| formula | case | method | remark | energy released per atom on forming the adsorbed cluster from free gas-phase atoms (positive if exothermic) [eV] |
|---|---|---|---|---|
| 1T-PtSe2-monolayer-supported Pt2 cluster | best structure from the search, no reaction with the substrate | GGA-PBEsol | the same calculation in r2SCAN+rVV10 missed its lab check; rests on an intact structure that is metastable against reacting with the surface; the program warned about an electronic state | 3.99 |
| Sn_2/H:Si(100)-(2×1), each dimer atom singly H-capped | best structure from the search, no reaction with the substrate | GGA-PBEsol | the same calculation in r2SCAN+rVV10 missed its lab check; rests on an intact structure that is metastable against reacting with the surface; the program warned about an electronic state; the flat form isn't level | 2.20 |